PET-OMat-S (machine-learned potential) predicts that InGaAlN3 (No. 4) has a lowest optical phonon at the zone centre (negative if imaginary) of 119.2 cm⁻¹.
SevenNet-l3i5 (machine-learned potential) predicts that Ta2NbSi6 (No. 21) has a lowest optical phonon at the zone centre (negative if imaginary) of 107.8 cm⁻¹.
SevenNet-0 (machine-learned potential) gives PtHg2GaPb2 (No. 166) (remark: doubtful: it relaxed to a cell whose proportions differ from the given one's by over 8%) a lowest optical phonon at the zone centre (negative if imaginary) of 25.30 cm⁻¹.
DFT (PBEsol) predicts that cadmium tin phosphide (CdSnP2) (No. 156) has a lowest optical phonon at the zone centre (negative if imaginary) of 44.04 cm⁻¹.
PET-OMAD-S+D3(BJ) (machine-learned potential) predicts that Hf2TiSnS8 (No. 10) has a lowest optical phonon at the zone centre (negative if imaginary) of 52.23 cm⁻¹.
PET-MAD-S 1.6 (machine-learned potential) gives ZrMoN2 (No. 187) a lowest optical phonon at the zone centre (negative if imaginary) of 173.4 cm⁻¹.
SevenNet-l3i5 (machine-learned potential) predicts that HfTiGe2Si2 (No. 5) has a lowest optical phonon at the zone centre (negative if imaginary) of 99.22 cm⁻¹.
PET-OMAD-S (machine-learned potential) predicts that PbSnSSe (No. 160) has a lowest optical phonon at the zone centre (negative if imaginary) of 39.92 cm⁻¹.